Ag5Al (P-3m1) by PET-OMat-S (machine-learned potential) -> E_form -0.02 eV atom⁻¹
TiNbPdZn (P4mm) by PBEsol -> lowest q = 0 optical phonon frequency ν_opt (minus sign if imaginary) 98.94 cm^-1
SrRuRhSi2 (I-4m2) by PET-MAD-S 1.6 (machine-learned potential) -> C44 66.82 GPa, Poisson's ratio (Voigt–Reuss–Hill average) 0.183, longitudinal sound speed in the polycrystalline material 5.039 km/s, transverse elastic wave velocity in the polycrystal 3.138 km/s, Θ_D (elastic) 391.5 K
CaH₂O₂ (P3̄m1), neutral Ca-site vacancy (VCa), 45-site supercell by r2SCAN+D3(BJ) (remark: doubtful: the result may have an error that comes from the set-up or the analysis) -> maximum local spin moment 0.109 Bohr magnetons
Hf2ZrTaSi2 (Fmm2), W substituting for Hf, 1 in 12 by HSE06 -> substitutional energy 1.34 eV
chalcopyrite zinc germanium arsenide (I4̄2d) by HSE06 -> calculated largest energy gap near the Fermi level 0.980 eV, calculated energy of the lowest unoccupied state relative to the highest occupied state 0.980 eV; vs experiment: band gap 1.15 eV
Mg2SiGeO6 (Cm) by PBEsol -> Si–neighbour distance averaged over the 4 closest atoms 1.670 Å, Ge–neighbour distance averaged over the 4 closest atoms 1.876 Å
Li₃Al₂GaO₆ (Cm) by LDA -> m_e* 0.38 m_0
cobalt phosphoselenide (Pca2₁), S-on-P substitution (SP), 1 out of 8 by SevenNet-0 (machine-learned potential) -> substitutional energy 0.55 eV
zinc-blende mercury selenide (F4̄3m), S-on-Se substitution (SSe), 1 out of 27 by r²SCAN -> lattice parameter a 6.175 Å, ⟨d⟩ from the doped site to its 4 NNs 2.587 Å, relative change in volume per atom -0.468 %
HfTiFe₂Ir₂Ga₂ (P4̄m2), neutral Hf-on-Ti antisite defect (HfTi), 32-site supercell by PBEsol+DMFT -> maximum long-time d-shell magnetic moment in the paramagnetic phase 0.138 Bohr magnetons, instantaneous d-shell moment (maximum over sites) 1.663 Bohr magnetons
A15 V₃Al, Ru-on-Al substitution (Ru_{Al}), 1 out of 8 by r²SCAN -> D(E) averaged from about 0.4 eV below to about 0.4 eV above E_F 1.193 states/eV per atom, spin polarisation near the Fermi level -7.17 %, M_tot per cell 8.03 Bohr magnetons, maximum local spin moment 0.316 Bohr magnetons